DFT results

Zr2TiSn2Se10 (No. 12), nanosheet, 2 monolayers by DFT-LDA → ionization energy 5.90 eV
HfZrTi2N4 (No. 123), substitutional Ge on the Ti site, 1 in every 8 substituted by r2SCAN meta-GGA → density of states within about 0.4 eV of the Fermi level 0.396 states/eV per atom
CuGePS(11-20) surface (No. 160), film 9.3 angstroms in thickness by r2SCAN meta-GGA → mean distance to the nearest neighbour 2.231 Å, distance between the film's outermost nuclei 8.042 Å, shortest distance between two atoms 2.161 Å
Mg4PtSn (No. 166) by DFT (PBEsol) → formation energy -0.35 eV per atom
KInSbH (No. 160), neutral vacancy on the K sublattice, 52-site supercell, all Δμ = 0 relative to the elemental phases by GAM (remark: doubtful: it includes the strain energy of another functional's geometry) → formation energy 1.41 eV
BaCuGe3 (I4mm) by r2SCAN meta-GGA → lattice constant a 4.553 Å, lattice constant c 10.22 Å, density 6.563 g/cm³, mean distance to the nearest neighbour 2.710 Å, shortest distance between two atoms 2.523 Å
Sr2TlSbO6 (No. 148), neutral vacancy on the Sr sublattice, 30-site supercell, all Δμ = 0 relative to the elemental phases by r2SCAN meta-GGA → formation energy 10.11 eV
Sr2Ni4SnAs3 (No. 115), substitutional Ga on the Sn site, 1 in every 4 substituted by DFT (PBEsol) → substitution energy -0.34 eV
Si2N2O (No. 36), substitutional Cd on the Si site, 1 in every 16 substituted by mBEEF (remark: doubtful: it includes the strain energy of another functional's geometry) → substitution energy 9.34 eV
SrThBr6 (Pmma), sheet, 2 layers by r2SCAN+D3(BJ) → hole mass (harmonic mean over directions) 1.115 m_e
YTi2Co3(110) surface (No. 123), film 8.4 angstroms in thickness by DFT (PBEsol) → surface energy 1.67 J/m²
GeSi6C (No. 25), neutral vacancy on the Si sublattice (site 4 of 6), 32-atom simulation cell by DFT-LDA → density of states within about 0.4 eV of the Fermi level 0.131 states/eV per atom
CuHg2AlTe4 (No. 31) by r2SCAN meta-GGA → formation energy -0.30 eV per atom
EuPtGe (No. 198) by r2SCAN meta-GGA → density of states within about 0.4 eV of the Fermi level 2.239 states/eV per atom, spin polarisation near the Fermi level 89.70 %, largest spin moment on one atom 6.863 μB
LaY2Ni4Zn2 (No. 12) by SevenNet-0 (machine-learned potential) → bulk modulus 85 GPa
Cu4Au4In (No. 8) by DFT (PBEsol) → density of states within about 0.4 eV of the Fermi level 0.299 states/eV per atom
Mg5Pt20Zn13Sn2 (No. 12), intermediate pair by r2SCAN meta-GGA → shortest distance between the two Sn atoms 4.084 Å
Ba2CdB2O6, (100) film, about 8 Å thick, with Ca for the outermost Ba by DFT (PBEsol) → electron affinity 2.92 eV
Co8In(001) surface (No. 139), film 3.6 angstroms in thickness by r2SCAN meta-GGA → work function 4.39 eV
Sc3Ir2NiSn3 (No. 157), neutral antisite Sn on the Ir sublattice, 27-site supercell, all Δμ = 0 relative to the elemental phases by PET-OMat-S (machine-learned potential) → formation energy 1.54 eV
ZrMnFeP2 (No. 119) by r2SCAN meta-GGA → density of states within about 0.4 eV of the Fermi level 0.567 states/eV per atom
Sc2PtPdGa4, (010)-oriented film, ca. 8 Å thick, in the ordered crystal's own setting by DFT (PBEsol) → work function 4.40 eV
FeCo4Ir7 (No. 10) by r2SCAN meta-GGA → density 17.38 g/cm³, mean distance to the nearest neighbour 2.579 Å, lattice constant a 5.292 Å, lattice constant b 3.738 Å, lattice constant c 8.330 Å, β of the conventional cell 108.3 °
InGa4AlSb6 (No. 3), substitutional P on the Sb site (next to 1 Al, 2 Ga and 1 In), 1 in every 24 substituted by HSE06 hybrid DFT (remark: doubtful: it includes the strain energy of another functional's geometry) → substitution energy -0.23 eV
Cs4TeHI(100) surface (No. 107), film 8.5 angstroms in thickness by WC → electron affinity 1.03 eV
Cd6S5Se (No. 10), substitutional Br on the Se site, 1 in every 4 substituted by DFT (PBEsol) → substitution energy -0.77 eV
V4SnC2Se (No. 187) by DFT (PBEsol) → elastic constant C33 295.9 GPa, elastic constant C44 104.0 GPa, Poisson's ratio (Hill average) 0.272, longitudinal speed of sound in a polycrystal 6.532 km/s, transverse speed of sound in a polycrystal 3.655 km/s, elastic Debye temperature 522.1 K
HfZr2TiN4(010) surface (No. 12), film 6.3 angstroms in thickness by r2SCAN+D3(BJ) → work function 3.11 eV
Cs2PdSe2 (No. 55) by HSE06 hybrid DFT → volume 33.0 Å³ per atom
Ti3InS6 (No. 164), neutral vacancy on the Ti sublattice (site 2 of 2), 30-atom simulation cell by r2SCAN meta-GGA → density of states within about 0.4 eV of the Fermi level 0.270 states/eV per atom
Zr8ZnN4 (No. 2), neutral vacancy on the Zr sublattice (site 2 of 2), 26-site supercell, all Δμ = 0 relative to the elemental phases by r2SCAN meta-GGA → formation energy 3.70 eV
Nb12PtSn3 (Pmmm), neutral Nb vacancy (site 1 of 5), 32-atom cell by r2SCAN meta-GGA → density of states within about 0.4 eV of the Fermi level 0.898 states/eV per atom